Bi1 Pd2 Sb1 [P-6m2], (11-20) facet, 10.5 Å slab by WC -> calculated band gap 0.0 eV
ordered Sn0.25Si0.75 [Pmma], (100) facet, d_slab = 7.9 Å, hydrogen termination by r2SCAN -> calculated band gap 1.2 eV
GaAlPAs [P3m1], (11-20) surface, 7.9 Å film by HSE06@PBE -> calculated band gap 2.3 eV
Li2TaNbO6 [Amm2] by HSE06@PBE -> calculated band gap 5.4 eV
Ga2 N1 P1 [R3m], (11-20) facet, 3.5 Å slab by optB88-vdW -> calculated band gap 2.4 eV
LN [P4mm] by r2SCAN -> calculated band gap 2.3 eV [measured: LiNbO3 (ferroelectric, R3c): optical gap 3.78 eV (direct, optical absorption)]
Pt3 S2 Se4 [C2/m], (010) facet, 5.6 Å slab by LDA -> calculated band gap 0.0 eV
Ga1 In2 N4 Y1 [Cm], (010) facet, 3.6 Å slab by r2SCAN -> calculated band gap 1.8 eV
N2 Ta1 W1 [Cm] by PBEsol -> calculated band gap 0.0 eV
Al1 As3 Ga1 In1 [P3m1] by revTPSS -> calculated band gap 0.3 eV
Ge1 Mn3 [Pm-3m] by revPBE -> calculated band gap 0.0 eV [measured: Ge1 Mn3 (phase not stated): band gap 0 eV (a metal, no gap)]
monoclinic gallia, (100) facet, 11.9 Å slab by HSE06@PBE -> calculated band gap 3.9 eV [measured: bulk Ga2O3 (β, C2/m): optical gap 4.7 eV (single crystal, (100) face, UV transmission)]